DFT results

Compound & Symmetry & Case & Functional & Remark & Result & expt. \\
\hline
rock-salt PbSe & Fm-3m & (001) in-plane biaxial strain of -2% & PBEsol & without LO-TO splitting & top zone-centre optical mode 80 cm^-1 & unstrained PbSe (Fm-3m): zone-centre TO phonon 44 cm⁻¹ (300 K) \\
Mn$_{3}$Co$_{6}$Ga$_{2}$Ge & P-3m1 & uniaxial [11-20] strain of -4.5%, laterally clamped & PBE & doubtful & average DOS within approximately ±0.4 eV of the Fermi level 0.495 states/eV per atom; spin polarization ratio near the Fermi energy 68.67 %; strain energy per atom 28.99 meV/atom & - \\